Calculated properties

[RPBE] gallium nitride (GaN) [F-43m], (111)[11-2] shear loading, all other σij = 0: true shear stress at a shear strain of 42% = 15.6 GPa, true shear stress at a shear strain of 45.5% = 16.2 GPa, true shear stress at a shear strain of 49% = 16.3 GPa, true shear stress at a shear strain of 52.5% = 15.9 GPa
[RPBE] vanadium nitride (VN) [Fm-3m], (110)[1-10] shear loading, all other σij = 0 (remark: in r2SCAN the structure is unstable, or nearly so, even before it's strained): true shear stress at a shear strain of 21% = 24.0 GPa, true shear stress at a shear strain of 24.5% = 23.3 GPa